Simulation summary

| Compound | Theory | Shortest bond from adsorbate C to surface Mo [Å] | Shortest bond from adsorbate O to surface Mo [Å] | Longest C-C bond length within the adsorbate [Å] | Longest C-O bond length within the adsorbate [Å] | Longest C-H bond length within the adsorbate [Å] |
|---|---|---|---|---|---|---|
| CHC(O)CHC(C)O* on Mo(111) | rev-vdW-DF2 | 2.12 | 1.98 | 1.49 | 1.38 | 1.12 |